DFT results

formula & case & method & remark & result \\
\hline
the reaction W((CH3)3CN)2(N(CH3)2)2* → W((CH3)3CN)(N(CH3)2)2* + (CH3)3CN* on W(110) & - & rev-vdW-DF2 & this method missed its lab check & energy barrier for the surface reaction from the adsorbed initial state 0.50 eV; TS energy vs. gas-phase reactant -4.08 eV \\
Si$_2$H$_6$(ads) → 2 SiH$_3$(ads) on TaSi$_2$(10-12) (Si-terminated) with a preadsorbed F coverage of 15.7 nm⁻² & supercell area of 1.53 nm² & r²SCAN+rVV10//rev-vdW-DF2 & the same calculation in rev-vdW-DF2 missed its lab check on clean surfaces' barriers; the surface itself rearranges; the layer rearranges into a lower form than its reference; it may split as it lands; the layer has a lower arrangement that the search missed; the barrier may be too high, as the path starts above the reactants' lowest state; counts from the reactant's rearranged layer; the top may be too high, as its layer is in a higher form than the reactant's; the search may have missed a lower arrangement of the layer; may include a further rebuilding of the surface; a lower path, on which other bonds change too, may exist & energy barrier for the surface reaction from the adsorbed initial state 1.76 eV \\
reaction Sc(N(CH3)2)* → Sc(CH3NCH2)* + H* on Sc/Si-terminated ScSi(010) (axes c < a < b) & - & r²SCAN+rVV10//rev-vdW-DF2 & the same calculation in rev-vdW-DF2 missed its lab check; the barrier may be too low, as DFT didn't follow the whole path & energy barrier for the surface reaction from the adsorbed initial state 0.68 eV \\
the reaction CHCCHCCH* → CHCCHCC* + H* on Ir(100) & - & optB88-vdW//rev-vdW-DF2 & the same calculation in rev-vdW-DF2 missed its lab check & energy barrier for the surface reaction from the adsorbed initial state 1.03 eV \\
the reaction Ru(cod)(CO)3* → Ru(cod)(CO)2* + CO* on Ru(0001) precovered with 7.5 NH per nm² & 1.59 nm² cell, cod: 1,5-cyclooctadiene & r²SCAN+rVV10//rev-vdW-DF2 & the same calculation in rev-vdW-DF2 missed its lab check on clean surfaces' barriers; it may split as it lands; the layer has a lower arrangement that the search missed & energy barrier for the surface reaction from the adsorbed initial state 0.12 eV \\
reaction Ti(CH3)2Cp2* → Ti(cyclo[CCHCHCHCH])(CH3)2(Cp)* + H* on Si-terminated C54-TiSi2(111) precovered with 2.8 (Cp) per nm² & supercell area of 1.82 nm² & RPBE//rev-vdW-DF2 & the surface itself rearranges; the reactant is unbound in this method, so this means little & energy barrier for the surface reaction from the adsorbed initial state 2.69 eV \\
reaction Si3H8* → SiH3SiH2* + SiH3* on Ni/Si-terminated NiSi(111) precovered with 1.9 dmap per nm² & 1.54 nm² cell, dmap: 1-dimethylamino-2-propoxide & optB88-vdW//rev-vdW-DF2 & the same calculation in rev-vdW-DF2 missed its lab check on clean surfaces' barriers; an adsorbed state may be short-lived; it may split as it lands; the layer has a lower arrangement that the search missed; getting through the layer probably has a higher barrier; only an estimate, as no saddle converged & energy barrier for the surface reaction from the adsorbed initial state 0.90 eV \\
NH$_3$* → NH$_2$* + H* on Mo(321) already carrying 9.0 × 10¹⁴ CO/cm² & supercell area of 1.11 nm² & optB88-vdW//rev-vdW-DF2 & the same calculation in rev-vdW-DF2 missed its lab check on clean surfaces' barriers; the layer has a lower arrangement that the search missed; the search may have missed a lower arrangement of the layer & energy barrier for the surface reaction from the adsorbed initial state 1.24 eV; coverage-induced shift of the transition-state energy from its clean-surface value, both relative to the gas phase 0.40 eV \\